Computed values

The (11-20) facet of BaMnPtO6 (barium manganese platinum oxide) (P312, No. 149) (7.7 Å thick layer) was studied in HISS (remark: doubtful: the run may have ended in a false, metastable or unconverged electronic or spin state), where its net magnetization equals 0.3 μB per atom.
Substitutional Ga on the Ge site in NbNiGe (niobium nickel germanide) (I4/mmm, No. 139) (1 out of 10) was studied in r2SCAN, where its ΔE_sub equals 0.3 eV.
Within vdW-DF3-opt1, Pd5Ag2 (C2/c) is found to have a theoretical energy band gap of 0.0 eV.
Within r2SCAN, Au substituting for Pt (11-fold site) in Pt2Si (P31m) (1 in 18) is found to have a density of states N(E) averaged over approximately E_F ± 0.4 eV of 0.130 states/eV per atom.
Within rev-vdW-DF2, intermetallic Sr2Ni3 (Cmce, No. 64) (remark: doubtful: it includes the strain energy of another functional's geometry) is found to have a formation enthalpy of -0.1 eV atom⁻¹.
B substituting for Si (site 2 of 5) in CaSi2O5 (P-1) (1 in 8) was studied in PBEsol (remark: doubtful: the cell isn't fully relaxed), where its net spin magnetization integrated over the cell equals 1 μB and its maximum site-projected spin moment equals 0.548 μB.
Within r²SCAN+rVV10, a neutral Al antisite on the Ag site in intermetallic Ni3AgAl4 (P4/mmm, No. 123) (32 atoms per supercell, pure elements as reference) is found to have a formation energy E_f of 0.5 eV.
Substitutional Pd on the Ru site in V5RuGe2 (vanadium ruthenium germanide) (P-4m2, No. 115) (1 out of 4) was studied in PBEsol, where its ΔE_sub equals 0.9 eV.
Within MS-B86bl, substitutional Cd on the Ga site in intermetallic Ba5Ga2Al3Sn (P-6m2, No. 187) (12.5% Cd-doped) (remark: doubtful) is found to have a density of states N(E) averaged over approximately E_F ± 0.4 eV of 0.373 states/eV per atom.
A neutral Sc antisite on the Mg site in intermetallic MgScPdNi (F-43m, No. 216) (32 atoms per supercell, pure elements as reference) was studied in r2SCAN, where its formation energy E_f equals -0.5 eV.
Within HSE06, intermetallic IrCo4Ni3(11-20) surface (P3m1, No. 156) (5.1 Å thick layer) is found to have a workfunction of 4.5 eV.
gray tin (Sn) was studied in vdW-DF-cx, where its density of states N(E) averaged over approximately E_F ± 0.4 eV equals 0.092 states/eV per atom.